Calculated properties

Formula & Symmetry & Case & Method & Result \\
\hline
SnSb2Te4 & R-3m & - & DFT (r2SCAN) & theoretical largest energy gap near the Fermi level 0.392 eV; theoretical energy of the lowest unoccupied state relative to the highest occupied state 0.392 eV \\
β-ZrSi & Cmcm & Sn substituting for Si, 1 in 12 & hybrid DFT (HSE06) & substitution energy E_sub 1.63 eV \\